Simulation summary

According to MEAM (force field), MnFe₂CoNi₈ (Pmm2, No. 25) has a Voigt–Reuss–Hill shear modulus of 85.72 GPa and a modulus of elasticity (Hill average) of 222.8 GPa.
According to PBEsol, Mn2Co3Ni3 (P-4m2) has an atomic volume of 10 Å³ per atom.
According to MACE-MPA-0 (machine-learned potential), TiSnPt2S8 (C2/m) (remark: without LO-TO splitting) has a highest optical phonon frequency at Γ of 324 cm^-1.
At the r2SCAN level, a 2D sheet of WMo₃O₁₂ (-2% biaxial strain in its plane) shows an effective mass of electrons of 0.45 m0.
According to GLLB-SC, Ag₂PbO₂ (C2/c, No. 15) (-3% biaxial strain in the (001) plane) (remark: doubtful) has a directionally averaged hole effective mass (harmonic mean) of 1.017 m0.
In the lab, Ba0.5Sr0.5TiO3 (alloy, Pm-3m) shows an optical gap of 3.05 eV (film, spin-coated at 5500 rpm on Si(100), annealed 850 C, reflectance Tauc plot). According to LDA, BaSrTi₂O₆ (P4mm, No. 99) has a theoretical Eg of 1.8 eV.
According to r2SCAN, Ge2Si3C3Sn2 (R3m) (remark: doubtful: it includes the strain energy of another functional's geometry) has a formation energy of 0.4 eV/atom.
According to PW91, KLaTi₂O₆ (Amm2, No. 38) (+1% biaxial strain in the (001) plane) has an atomic volume of 12 Å³ per atom.
At the PET-OMat-S (machine-learned potential) level, SnSi₇ (Pm, No. 6) (+1% biaxial strain in the (001) plane) shows an E_strain of 2.339 meV/atom and a half-trace of the in-plane stress tensor (compression negative) of 1.682 GPa.
According to PBEsol, Mg₅Zn₃S₄Se₄ (Cm, No. 8) has an effective mass of electrons of 0.19 m0.
At the PBEsol level, Y₃GeN₃O₂ (Fmm2, No. 42) shows a directionally averaged hole effective mass (harmonic mean) of 0.939 m0.
According to PBE, MgCd2Zn2S5 (R3m) has an effective mass of electrons of 0.17 m0.
At the PBE level, ZnB₂CSi (Pmn2₁, No. 31) shows a mean density of states in a window of roughly ±0.2 eV centred on EF of 0.110 states/eV per atom.
According to LDA, MoWFe₂Ga₄Ge₄ (I4̄2m, No. 121) has an atomic volume of 15 Å³ per atom.
According to r2SCAN, Cs₂PbSe₃ (C2/m, No. 12) (on the lattice of Cs2SnSe3) has a theoretical Eg of 1.3 eV.
According to PBE, sulvanite Cu₃TaS₄ has a directionally averaged hole effective mass (harmonic mean) of 0.842 m0.